BLYP predicts that Rh substituting for Pd in L12 FePd3 in Pm-3m (1 in 24) has an electronic DOS in a window of about ±0.4 eV centered on the Fermi energy of 1.048 states/eV per atom, a spin polarization near the Fermi level of -52.48 % and a maximum spin magnetic moment on a single atom of 3.148 μB.